DFT results

With r²SCAN, we obtain for Nb5PdAu4 [P4/mmm] a states at the Fermi level of 0.73 per eV per atom.